| Compound | Space group | System | Theory | Remark | Electron effective mass [m_e] |
|---|---|---|---|---|---|
| monoclinic Ag2CdSiSe3Te | Cm | under an applied pressure of 1 GPa | r2SCAN-L | - | 0.11 |
| NaCaIrH6 | P4/nmm | - | MS-B86bl | - | 0.57 |
| orthorhombic C4H11NO2Se | Pmn2_1 | - | rev-vdW-DF2 | - | 1.03 |
| hexagonal La3CuZrS7 | P6_3 | -2.4% equibiaxial strain in (10-10) | HISS | - | 0.70 |
| monoclinic CAsF5N2OS2 | P2_1/c | - | HISS | doubtful | 6.35 |
| orthorhombic V2MoO8 | Cmm2 | uniaxial strain ε = +0.75% along [100] | TASK | - | 1.00 |
| triclinic C6H2B2Cl2Se4 | P-1 | under an applied pressure of 2 GPa | PBEsol+D3(BJ) | - | 1.31 |
| CdPb4S5 | I4/mmm | -2% uniaxial strain along [100] | PBEsol | doubtful: the gap is so narrow that the bands may be inverted | 0.24 |